compound  space group  system  theory  remark  result
alpha-quartz germanium dioxide  P3_121  yttrium replacing germanium neighboring phosphorus replacing germanium, charge +1, spin 1/2, about C1 symmetry, nucleus: Y with 6 O at 2.04 to 3.00 Å, part of the defect, 2.48 Å from the atom with the most spin  PBEsol on HSE06 geometries  a lower, rearranged state exists  Voronoi spin population of the atom -0.009 electrons
wurtzite CdS (P6₃mc) containing 1.2×10²¹ cm⁻³ of Br on the S site (6.25% substitution)  -  periodic array of neutral dopants, at the undoped r2SCAN+rVV10 lattice, no spin-orbit coupling  r²SCAN  the same calculation in HSE06 missed its lab check  Fermi level position above the VBM 2.912 eV; increase in the optical gap ΔEg,opt 1.482 eV; electron optical effective mass 0.515 m_e; bare plasma energy 1.83 eV
As vacancy near the interface of Al2O3 on cation-terminated In0.5Ga0.5As(001)  -  7.9 Å into the In0.5Ga0.5As from interface 1, the upper cation-terminated (001) face of In0.5Ga0.5As against Al2O3, at a site bonded to 2 Ga + 2 In  r²SCAN  one site in one model; shallow levels aren't counted  stable charge state for EF from EV to EC in In0.5Ga0.5As 1 e
atomic Cl adsorbed on Si-terminated tetragonal MoSi2(112) precovered with 3.6 (Cp) per nm²  -  1.65 nm² cell  RPBE//rev-vdW-DF2  the same calculation in rev-vdW-DF2 missed its lab check on clean surfaces; the search may have missed a lower arrangement of the layer; the clean surface's cell may differ in width  change in adsorbate binding energy from the clean surface (positive = weakened, negative = strengthened) 0.68 eV